rev-vdW-DF2 run on *CH₃N(CH₃)CH₂CH → *N(CH₃)₂ + *CH₂CH on the Si-terminated (111) facet of CoSi₂ (remark: this method missed its lab check; no saddle was found on the path) finished: ΔE_max of the proposed path vs. adsorbed reactant = 0.92 eV
rev-vdW-DF2 run on O₂* → 2 O* on C₂H₅-precovered Ru(0001) (2.9 C₂H₅/nm²), 1.02 nm² surface supercell (remark: this method missed its lab check on clean surfaces' barriers; an adsorbed state may be short-lived; it may split as it lands; the layer rearranges into a higher form than its reference, and a lower one may exist; the search may have missed a lower arrangement of the layer; no saddle, as the path falls straight to the products) finished: ΔE_max of the proposed path vs. adsorbed reactant = 0.23 eV
rev-vdW-DF2 run on HCN* → CN* + H* on the Si-terminated (101̄1) surface of hexagonal MoSi₂ (remark: this method missed its lab check; the surface itself rearranges; no saddle, as the path falls straight to the products) finished: ΔE_max of the proposed path vs. adsorbed reactant = 1.31 eV, E_max of the proposed path vs. gas-phase reactant = -0.78 eV
RPBE//rev-vdW-DF2 run on reaction Mo(N(CH3)2)4* → Mo(N(CH3)2)3* + N(CH3)2* on Mo(321) (remark: no saddle, as the path falls straight to the products) finished: ΔE_max of the proposed path vs. adsorbed reactant = 0.15 eV, E_max of the proposed path vs. gas-phase reactant = -0.80 eV
rev-vdW-DF2 run on the reaction Al(EtCp)Cl* → AlCl* + (EtCp)* on Al-terminated RuAl(100) (remark: this method missed its lab check; no saddle, and the path may rise further) finished: ΔE_max of the proposed path vs. adsorbed reactant = 0.28 eV
RPBE//rev-vdW-DF2 run on loss of one F atom from adsorbed W(C₂H₅)F₄ to the W(110) surface, leaving W(C₂H₅)F₃* and F* (remark: no saddle, as the path falls straight to the products) finished: ΔE_max of the proposed path vs. adsorbed reactant = 0.11 eV
optB88-vdW//rev-vdW-DF2 run on ligand-loss step (cyclo[CCHCHCHCH])Rh(COD)(ad) → cyclo[CCHCHCHCH](ad) + Rh(COD)(ad) on the (211) facet of Rh, cod: 1,5-cyclooctadiene (remark: the same calculation in rev-vdW-DF2 missed its lab check; no saddle, and the path may rise further) finished: ΔE_max of the proposed path vs. adsorbed reactant = 0.52 eV
r2SCAN+rVV10//rev-vdW-DF2 run on formation of Me-amd* and Si* from SiC(CH₃)(NCH₃)₂* on the (111) surface of iridium, Me-amd: N,N'-dimethylacetamidinate (remark: the same calculation in rev-vdW-DF2 missed its lab check; no saddle was found on the path) finished: ΔE_max of the proposed path vs. adsorbed reactant = 0.00 eV
optB88-vdW//rev-vdW-DF2 run on the reaction Ta(HCl)NCl2* → TaNCl2* + HCl* on N-terminated ε-TaN(10-11) (remark: the same calculation in rev-vdW-DF2 missed its lab check; freeing the products takes more than this barrier; no saddle was found on the path; a reactant or product has no intact minimum) finished: ΔE_max of the proposed path vs. adsorbed reactant = 0.00 eV
rev-vdW-DF2 run on Al(CH₃)BrCl* → Al(CH₃)Br* + Cl* on the Al-terminated Al₃Ta(110) surface (remark: this method missed its lab check; no saddle was found on the path; the top lies below the separated reactants or products) finished: ΔE_max of the proposed path vs. adsorbed reactant = 0.37 eV, E_max of the proposed path vs. gas-phase reactant = -1.68 eV
RPBE//rev-vdW-DF2 run on dissociation of adsorbed AlH(CH₃) into adsorbed Al(CH₃) and H on the Al/Sc-terminated Al₃Sc(111) surface (remark: no saddle was found on the path) finished: ΔE_max of the proposed path vs. adsorbed reactant = 0.37 eV
RPBE//rev-vdW-DF2 run on reaction Ni(iPr-amd)2* → Ni(iPr-amd)* + iPr-amd* on Al/Ni-terminated NiAl(110) precovered with 0.6 iPr-amd per nm², 1.64 nm² cell, iPr-amd: N,N'-diisopropylacetamidinate (remark: the barrier may be far too high, as the top wasn't joined to the reactant; no saddle, as the path falls straight to the products; the reactant is unbound in this method, so this means little) finished: ΔE_max of the proposed path vs. adsorbed reactant = 2.32 eV
rev-vdW-DF2 run on Ti(CH₃)Cl₂* → Ti(CH₃)Cl* + Cl* on the Al-terminated Al₃Ti(110) surface (remark: this method missed its lab check; no saddle was found on the path) finished: ΔE_max of the proposed path vs. adsorbed reactant = 0.39 eV
rev-vdW-DF2 run on reaction Cu(dmap)2* → Cu(dmap)* + dmap* on Al-terminated θ-CuAl2(001) precovered with 1.6 dmap per nm², 1.83 nm² cell, dmap: 1-dimethylamino-2-propoxide (remark: this method missed its lab check on clean surfaces' barriers; the layer rearranges into a higher form than its reference, and a lower one may exist; the surface itself rearranges; the barrier may be far too high, as the top wasn't joined to the reactant; no saddle, as the path falls straight to the products) finished: ΔE_max of the proposed path vs. adsorbed reactant = 0.71 eV